According to PBEsol, Pb2Mn in I4/mcm, #140 (remark: without LO-TO splitting) has a highest Γ-point phonon frequency of 158 cm-1.